Simulation summary

Mn$_2$CdTl$_3$F$_9$ (space group P$\bar{3}$m1) was studied in r2SCAN+U, where its E$_f$ equals -2.48 eV per atom. Within r2SCAN+rVV10, RbGeClF$_2$ (space group P2$_1$/m) is found to have an E$_f$ of -2.29 eV per atom.